DFT results

Formula; Space group; Case; Functional; Remark; Result
oxygen interstitial near the heterointerface of an amorphous HfO2 film on amorphous Al2O3; -; amorphous Al2O3 layer, 1.5 Å away from interface 1, bonded to 2 oxygen when the charge is +2, and to 2 aluminum and 1 hafnium when it is -2; HSE06 hybrid DFT; one site in one model; "net spin moment, q = -2 0.00 μ_B; shortest bond length of the O atom, to Al, charge state -2 1.791 Å; IAO atomic charge of O for the defect in charge state -2 -0.88 e"
rock-salt MgO; -; vacancy-Ti pair (Vac_O–Ti_Mg), charge +1, spin 1/2, about C2v symmetry, nucleus: O with 5 Mg at 2.11 to 2.12 Å and 1 Ti at 2.13 Å, 2.13 Å from the atom with the most spin; HSE06 hybrid DFT; -; "¹⁷O principal hyperfine coupling constant (smallest in magnitude) 0.39 MHz; principal component of A(¹⁷O) with the second-largest magnitude 1.71 MHz; oxygen-17 hyperfine interaction tensor eigenvalue farthest from zero -7.97 MHz; core spin-polarisation contribution to A_iso(¹⁷O) 1.58 MHz"
adsorbed CH2C on RhAl(110) (mixed Al/Rh termination, Al precoverage 15.8 nm⁻²); -; lateral cell area: 1.01 nm²; rev-vdW-DF2; "this method missed its lab check on clean surfaces; the surface itself rearranges"; "formation energy ΔE_f with respect to gaseous CH4 and H2 2.16 eV; change in E_ads with respect to the pristine surface (positive = less strongly bound) -0.48 eV"
first activated complex formed when an aqueous HF2⁻ ion breaks the silicon–nitrogen bond of the SiCN model compound SiF3-NHSi(CH3)3; -; "3 further explicit waters, etchant at 1 mol/L, associative path; at this point: Si-F forms and H transfer"; B3LYP-D4/C-PCM; -; "d(Si–N) for the bond to the leaving group 1.680 Å; imaginary-mode frequency ν_i (magnitude) 153 cm^-1; forming Si–F bond distance 2.330 Å; ∠(incoming group···central atom–leaving group) 82 degrees"
decomposition of surface-bound ZrF2 to surface-bound ZrF and F on Si-terminated ZrSi2(021) (c < a < b); -; -; r2SCAN+rVV10//rev-vdW-DF2; this method puts whole depositions too far uphill; reaction energy relative to isolated adsorbed species, without coadsorbate interactions 0.23 eV
rock salt ZnO with Li on 16.7% of the cation sites and Y on 16.7% of the cation sites; -; stress-free, one quasi-random Zn32Li8Y8O48 cell; r2SCAN meta-GGA; the same calculation in HSE06 missed its lab check; calculated E_gap (counting any defect levels) 2.44 eV
1.4×10²¹ cm⁻³ Mg-doped GaAlAs2 (P-4m2 host, Ga-site dopant fraction 12.5%); -; chemically ordered alloy, periodic neutral impurities, r2SCAN lattice of the undoped host, spin-orbit coupling neglected; LAK on r2SCAN geometries; the same calculation in HSE06 missed its lab check; "calculated host band gap change from the same number of free holes alone (jellium countercharge, no dopant atoms) 0.018 eV; optical band gap widening (undoped host, same hole concentration, jellium background) 0.340 eV; hole optical effective mass (undoped host, same hole concentration, jellium background) 0.529 m_0; unscreened plasma energy of the pristine host with as many holes and a uniform compensating background charge 1.89 eV"
bare Mo(110); -; "band of the symmetric Mo-C stretch of CH3 bonded to three Mo (mixed with the rock of CH3 bonded to three Mo; one mode per cell) at the reacting site before the step Me* → CH2* + H* (earlier: Me is adsorbed alone), 1.1 nm² cell"; rev-vdW-DF2; such values missed their lab check in r2SCAN+rVV10; ν̃_harm 391 cm^-1
reaction 3 MoO2Cl2(g) + (CH3)3CNH2(g) → MoN(s) + 2 MoOCl3(g) + 4 CO(g) + 11/2 H2(g); -; -; rev-vdW-DF2; this method missed its lab check, putting depositions too far uphill; "reaction energy from total electronic energies 8.78 eV; Gibbs reaction energy at 200 °C, all gases at 1 bar each 2.43 eV; Gibbs reaction energy at 300 °C, all gases at 1 bar each 1.39 eV; Gibbs reaction energy at 400 °C, all gases at 1 bar each 0.33 eV"
(101)-oriented α-cristobalite SiO2 with a single-silanol surface concentration of 4.9 × 10¹⁴ cm⁻²; -; "O atom (in C3H9O4Si; bonded to C and Si; accepting an H bond from O) of the adsorbed product of the step O-SiMe2(OMe)* + O3 → O-SiMe(OMe)(OOOMe)* (earlier: SiMe2(OMe)2 binds at O-H and loses OMe as MeOH), adsorbed at an areal density of 0.61/nm²"; PBEsol ΔSCF on r2SCAN+rVV10 geometries; "not checked against measurements; the product may have lower forms"; core-level O 1s binding-energy shift (relative to O bonded to C and Si in gaseous SiMe2(OMe)2) 0.81 eV
cleavage of Ni(CH2CHCH2)2* into Ni(CH2CHCH2)(CH2CHCH)* + H* on a δ-Ni2Si(100) slab (cell axes b < a < c) terminated by Ni and pre-covered by 13.4 Si per nm²; -; lateral cell area: 1.05 nm²; harmonic transition-state theory on RPBE//rev-vdW-DF2; "the surface itself rearranges; may be too fast, as any rise to the separated fragments isn't counted"; "log10(k_f/s⁻¹) at 200 °C 0.3; log10(k_f/s⁻¹) at 300 °C 2.6; log10(k_f/s⁻¹) at 400 °C 4.2; log10 of the reactive sticking coefficient at 300 °C -0.3"
dangling bond of Ge3≡Ge• type near the Ge(001)/SiO2 interface; -; 1.1 Å into the Ge from interface 2, total charge 0, reaction: Ge• + HF → Ge-F + H; r2SCAN+rVV10; "one path at one site in one model; a route with other bond changes is lower; not checked against measurements"; "ΔE‡ (forward) 2.16 eV; backward barrier 0.35 eV"
polar orthorhombic (Pca21) Hf0.5Zr0.5O2 with Ga on 3.12% of the cation sites, Sc on 3.12% of the cation sites and compensating vacancies on 1.56% of the O sites; -; stress-free, one quasi-random Hf15Zr15GaScO63 cell, single domain, axis 1 the long one and 3 along the polarization as counted from fluorite; DFT (PBEsol); not checked against measurements; "piezoelectric tensor component e33 -1.22 C m⁻²; piezoelectric tensor component e31 -1.35 C m⁻²; piezoelectric tensor component e32 -1.42 C m⁻²; piezoelectric tensor component e15 -0.21 C m⁻²; piezoelectric tensor component e24 0.75 C m⁻²"
h-BN; P63/mmc; N on B's site next to a vacancy of B, at the measured lattice, charge -2, spin 1/2, about C1 symmetry, nucleus: N with 1 N at 1.42 Å and 2 B at 1.44 to 1.47 Å, 1.42 Å from the atom with the most spin; HSE06 hybrid DFT; -; spin-up minus spin-down p occupation in the atom's PAW sphere 0.011 electrons
Ti-substituted 2H-WSe2 (P63/mmc, 4.17% of W replaced, N_Ti = 6.7×10²⁰ cm⁻³); -; layered crystal in bulk form, neutral dopant superlattice, r2SCAN+rVV10 cell parameters of the undoped host, SOC excluded; r2SCAN on r2SCAN+rVV10 geometries; "not checked against measurements; one dopant per cell can't show mixed charge states"; number of free holes contributed by each dopant atom 2
bare (-111) surface of monoclinic ZrO2; -; C atom (bonded to 3 H and Al) of intact adsorbed AlMe2Cl, adsorbed at an areal density of 0.75/nm²; PBEsol ΔSCF on r2SCAN+rVV10 geometries; its lab check passed, but had no case like this; C 1s core ionization energy (relative to the vacuum level of the surface with no adsorbate, calibrated using one experimental peak) 288.40 eV